CaCdMo2O8 in #82 by PBEsol => formation energy -2.2 eV/atom
TaNbSe5 in #31 by MS2 (remark: doubtful: it includes the strain energy of another functional's geometry) => formation energy -0.4 eV/atom
Sc3In2N5 in R-3m by PBE => formation energy -1.0 eV/atom
CuIn in #156 by PBE+D3(BJ) => formation energy 0.2 eV/atom
LaRh5 in #191 by PET-OMat-S (machine-learned potential) => formation energy -0.3 eV/atom
KLaRu2O6 in #121 by LAK (remark: doubtful: it includes the strain energy of another functional's geometry) => formation energy -2.1 eV/atom
Ge2BC2 in I4/mmm by PBEsol => formation energy 0.9 eV/atom
MoAs in #109 by PET-OMAD-S (machine-learned potential) => formation energy -0.3 eV/atom
W2NbCN2 in #6 by LAK (remark: doubtful: it includes the strain energy of another functional's geometry) => formation energy -0.4 eV/atom
Pd3Zn3As2 in #25 by MACE-MPA-0 (machine-learned potential) => formation energy -0.2 eV/atom
cementite (Fe3C) in #62 by PET-OMat-S (machine-learned potential) => formation energy 0.0 eV/atom; vs measured: formation enthalpy 5 kcal/mol, or 0.0542 eV/atom (298 K)
WRe2SnTe8 in Pm by PBE+D3(BJ) => formation energy 0.1 eV/atom
BaFe2ZrO6 in #146 by PBE (remark: doubtful: it includes the strain energy of another functional's geometry) => formation energy -2.2 eV/atom
In2AlAs2Sb in #44 by PBE => formation energy -0.2 eV/atom
rock-salt SiC in #225 by PW91 => formation energy 0.5 eV/atom; vs measured: SiC (β, cubic, F-43m): formation enthalpy -65.3 kJ/mol, or -0.338 eV/atom (298 K)
Hf2N2O in #139 by PBE => formation energy -2.4 eV/atom